DFT results

At the DFT (r2SCAN) level, C (Fd-3m) (in shear on (001) along [100], other stresses relaxed) shows an ε⊥ (normal to the slip plane) at shear strain γ = 21% of 3.4 %, an ε⊥ (normal to the slip plane) at shear strain γ = 24.5% of 4.5 % and an ε⊥ (normal to the slip plane) at shear strain γ = 28% of 5.8 %.
According to DFT (r2SCAN), Ge (Fd-3m) (under a constant hydrostatic tension of 2 GPa, in shear on (111) along [11-2], other stresses relaxed, stress and strain counted from the hydrostatic state) has an ε⊥ (normal to the slip plane) at shear strain γ = 42% of -0.6 %.